| formula | space group | case | functional | remark | result |
|---|---|---|---|---|---|
| RuNiGe4 | R-3m | - | DFT-PBEsol | - | density of states within about 0.2 eV of the Fermi level 0.477 states/eV per atom |
| PtNiAl2 | I4/mmm | (100) surface, 4.1 Å film | DFT-r2SCAN | - | density of states within about 0.2 eV of the Fermi level 0.524 states/eV per atom |
| (001)-oriented intermetallic TiAl$_{4}$ surface | Immm, no. 71 | 14.0 Å film | DFT-PBE | - | density of states within about 0.2 eV of the Fermi level 0.839 states/eV per atom |
| TiSiGe | C2/m | (100) surface, 13.7 Å film | DFT-PBEsol | - | density of states within about 0.2 eV of the Fermi level 0.358 states/eV per atom |
| (10$\bar{1}$0)-oriented NiAs-type CrTe surface | - | 10.5 Å film | DFT-PBEsol | - | density of states within about 0.2 eV of the Fermi level 0.598 states/eV per atom; spin polarisation near the Fermi level 36.67 %; largest spin moment on one atom 3.220 μB |
| (001)-oriented Nb$_{2}$CN surface | Pmmn, no. 59 | 18.8 Å film | DFT-PBE | - | density of states within about 0.2 eV of the Fermi level 0.411 states/eV per atom |
| 1T-PtSe$_{2}$ | P$\bar{3}$m1, no. 164 | - | DFT-PBE | - | density of states within about 0.2 eV of the Fermi level 0.228 states/eV per atom |
| RuNiGe$_{2}$ (ruthenium nickel germanide) | P2$_{1}$, no. 4 | (001) face, 14.2 Å film | DFT-PBE | - | density of states within about 0.2 eV of the Fermi level 0.527 states/eV per atom |
| HfPtGe$_{2}$ (hafnium platinum germanide) | Pmn2$_{1}$, no. 31 | - | DFT (LDA) | - | density of states within about 0.2 eV of the Fermi level 0.392 states/eV per atom |
| (111)-oriented Fe surface | Fm$\bar{3}$m, no. 225 | 15.7 Å film | DFT (LDA) | doubtful | density of states within about 0.2 eV of the Fermi level 1.838 states/eV per atom |
| alpha-Ti | P6$_{3}$/mmc, no. 194 | - | DFT-PBEsol | - | density of states within about 0.2 eV of the Fermi level 1.067 states/eV per atom; mean Fermi velocity 2.747 10⁵ m/s |
| HfB2 | - | (11-20) film, about 8 Å thick | WC | - | density of states within about 0.2 eV of the Fermi level 0.443 states/eV per atom |